{"compound": "m-HfO2 (-111) slab in vacuum (P21/c, 6 cation layers)", "system": "1 substitutional Ba (Hf site, central layers) and 1 V_O per 44 Å² supercell, clean slab", "method": "r2SCAN+rVV10", "remark": "not checked against measurements", "solution energy (taking up rock-salt BaO and giving off monoclinic HfO2) [eV per Ba]": 2.178, "magnitude of the change on doping in the vacuum-level step [eV]": 0.37}